Simulation summary

Compound	Space group	System	Functional	Remark	Result
free-standing ZrO2 slab (parent phase: monoclinic P21/c, orientation: (001), cation layers: 6)	-	with 3 H2O taken up on each face per 27 Å² cell	HSE06 on r2SCAN+rVV10 geometries	this method missed its lab check; sensitive to the arrangement of H; the k-mesh can miss a band edge	ionisation energy from the bulk band edge (mean of both faces) 6.81 eV
ordered In0.75Al0.25As	P-43m	substitutional Pb impurity at the Al site, an ordered alloy, with the pure elements as reservoirs	r2SCAN+rVV10 with HSE06 band edges	not checked against measurements	midgap formation energy 1.50 eV; lowest-formation-energy charge state at midgap 1 e
α-quartz SiO2	P3221	pair made of a Li interstitial and a substitutional Ga impurity at the Si site, charge -1, spin 1/2, about C1 symmetry, nucleus: Li with 4 O at 1.80 to 2.05 Å and 1 Si at 2.63 Å, part of the defect, 2.74 Å from the atom with the most spin	r2SCAN on HSE06 geometries	this charge is never the stable one	contact hyperfine coupling to the lithium-7 nucleus 1.57 MHz; lithium-7 axial hyperfine parameter (A∥ − a_iso)/2 0.87 MHz; quadrupole coupling constant χ(⁷Li) -0.21 MHz; N↑ − N↓ in the atom's Voronoi cell 0.005 electrons
non-crystalline In-Zn oxide of metal composition In:Zn = 5:1	-	O atom (bonded to 4 In at 2.10 to 2.42 Å), defect-free, quenched sample 5	LAK on r2SCAN geometries	such values missed their lab check; a learned potential made the glass	NQCC C_Q for ¹⁷O 2.32 MHz
the aqueous cleavage of the Si-Sb bond of SiH2(OH)-SbH2 (a cluster model of antimony-doped silicon) by acid hydrolysis with H3O⁺	-	3 further explicit waters, etchant at 1 mol/L, associative path	DLPNO-CCSD(T)/CBS//B3LYP-D4 plus ωB97M-V/SMD solvation	this method missed its lab check; probably too high, as the hydronium must stay beside the bond	G(reactant complex) − G(separated reactants) at 25 °C 32.9 kJ/mol; Gibbs energy of the first transition state relative to the separated reactants, 2 H transfers, 25 °C 114.2 kJ/mol; relative Gibbs free energy of Int1 (bond unbroken, 25 °C, separated reactants = 0) 86.2 kJ/mol; Gibbs free energy change from the separated reactants to the second intermediate, an adduct, at 25 °C 97.5 kJ/mol; relative Gibbs energy of TS3 (Si-Sb scission and H transfer, 25 °C, separated reactants = 0) 102.3 kJ/mol; relative Gibbs energy of the post-reaction complex (25 °C, separated reactants as zero) -32.5 kJ/mol
HfZrO4	Pc	S on O's site, polar orthorhombic phase, Hf and Zr in alternate (001) planes, charge -1, spin 1/2, on the O site with 1 Hf and 2 Zr at a mean 2.11 Å, about C1 symmetry, nucleus: O with 2 Zr at 2.01 to 2.28 Å and 1 Hf at 2.07 Å, 2.28 Å from the atom with the most spin	PBEsol on HSE06 geometries	-	isotropic ¹⁷O HFCC -3.67 MHz; axial component of the ¹⁷O hyperfine tensor, (A∥ − A_iso)/2 -1.61 MHz; ¹⁷O quadrupole coupling constant 1.91 MHz; N↑ − N↓ in the atom's Voronoi cell 0.043 electrons
Ti/Ir(111) (single adatom, 3% biaxial tensile strain)	-	-	r2SCAN+rVV10	not checked against measurements; the program warned about an electronic state	lowest-barrier direction's hop activation energy 0.459 eV
Mo3Si	Pm-3n	Ir migration by the interstitial mechanism	PBEsol on r2SCAN geometries	not checked against measurements	3D migration barrier 1.47 eV; highest saddle-point energy along the Ir diffusion path relative to bulk Ir 7.28 eV
Ruddlesden-Popper Sr5Ti4O13 with 1 Ca for Sr in 2 formula units	-	stress-free, space group P1, the ideal Ruddlesden-Popper cell's axes a ≤ b	r2SCAN+rVV10	not checked against measurements; includes local shifts around the defects	site-averaged Ti polar displacement δa 0.001 angstrom; average polar displacement of Ti along b 0.018 angstrom; site-averaged Ti polar displacement δc 0.002 angstrom
cassiterite (SnO2)	-	pair made of an O vacancy and a substitutional Ga impurity at the Sn site, charge +2, spin 1/2, about Cs symmetry, nucleus: Sn with 6 O at 2.04 to 2.10 Å, 4.85 Å from the atom with the most spin, mean of 2 alike	HSE06	the isotropic part lacks core polarization	tin-119 hyperfine tensor eigenvalue with the smallest absolute value 10.9 MHz; intermediate-magnitude principal value of the ¹¹⁹Sn hyperfine tensor 12.9 MHz; A(¹¹⁹Sn) principal value (largest in magnitude) 12.9 MHz
Si(100)-(2×1), with one F on each dimer atom	-	etch step (*Si)2(*SiF)Si• + SF4(g) → (*Si)2(*SiF)SiF + SF3(g) (the dangling bond taking F from SF4), 1.18 nm² cell	HSE06-D3(BJ)//r2SCAN+rVV10	its k-points omit Γ, so the gap may be too wide	computed band gap of the thin slab before the reaction step, including surface states 1.44 eV; highest occupied level of the slab relative to the vacuum level before reaction -6.73 eV; E_LUMO − E_vac of the slab before reaction -5.29 eV; computed band gap of the thin slab at the transition state, including surface states 0.73 eV
ZrSi2	Cmcm	Cd interstitial	PBEsol on r2SCAN geometries	not checked against measurements; it pushes an atom of Si off its site	E_sol(Cd) vs. bulk Cd 3.73 eV
carbon at a Σ3 (110) twist grain boundary in body-centered cubic tungsten	-	interstitial, 2.35 solute atoms per nm²	PBEsol+SOC + Landauer transport	the same calculation in r2SCAN missed its lab check on pure metals' clean boundaries; the functionals differ widely on the added resistance; may not be converged	additional specific resistance due to the solute -0.12 fΩ m²; area-normalized resistance 1.53 fΩ m²; average reflection probability R 53.4 %; Landauer G/A 0.3497 ×10¹⁵ S/m²
wurtzite AlN	P63mc	substitutional Tc impurity at the Al site, charge +1, spin 1/2, about Cs symmetry, nucleus: Al with 4 N at 1.87 to 1.92 Å, 2.97 Å from the atom with the most spin, mean of 2 alike	HSE06	-	²⁷Al CQ 5.06 MHz; ηQ 0.80; N↑ − N↓ in the atom's Voronoi cell 0.002 electrons; integrated s spin density inside the atomic PAW sphere 0.001 electrons; p-projected spin magnetization within the atom's PAW sphere 0.001 electrons
gas-phase protolysis Ir(MeCp)(cod) + N2H4 → Ir(NH2NH)(cod) + MeCpH	-	MeCpH: 1-methylcyclopentadiene, cod: 1,5-cyclooctadiene	transition-state theory with Eckart tunneling on PW6B95-D3(BJ)//ωB97X-D3(BJ)	the same calculation in ωB97M-V missed its lab check on rates	base-10 logarithm of the limiting high-pressure rate constant k∞ in cm³ molecule⁻¹ s⁻¹ at 100 °C -33.6; base-10 logarithm of the limiting high-pressure rate constant k∞ in cm³ molecule⁻¹ s⁻¹ at 200 °C -29.7; base-10 logarithm of the limiting high-pressure rate constant k∞ in cm³ molecule⁻¹ s⁻¹ at 300 °C -27.1; base-10 logarithm of the limiting high-pressure rate constant k∞ in cm³ molecule⁻¹ s⁻¹ at 400 °C -25.2
amorphous HfO2 with 6.7 F per nm²	-	surface F atom (bonded to Hf, and to Hf of the adsorbate; 1.9 Å below the adsorbate-free surface's top heavy atom) beside intact adsorbed HfCp(NMe2)3, coverage 0.84 per nm²	HSE06 ΔSCF on r2SCAN+rVV10 geometries	its lab check passed, but had no case like this; one small patch, and a learned potential made the glass; the surface is metastable, as it has a lower form	F 1s binding energy (referenced to the vacuum level of the adsorbate-free surface, calibrated to one measured line) 691.27 eV